DFT results

formula  space group  method  bulk modulus [GPa]
NbMo5W2  P-4m2, no. 115  PET-OMat-S (machine-learned potential)  234
Ga5P2As3  C2, no. 5  GFN1-xTB (tight binding)  61
Fe3PbSb2  P-6m2, no. 187  PBEsol  90
ScZrZn2  Fm-3m, no. 225  PBEsol  100
SrZn3Al  I4mm, no. 107  HSE06  50
AuSnSb  P213  PBEsol  83
Zn2CoSn  P63/mmc  r2SCAN  112
MnAlSn  Pnma, no. 62  PBEsol  138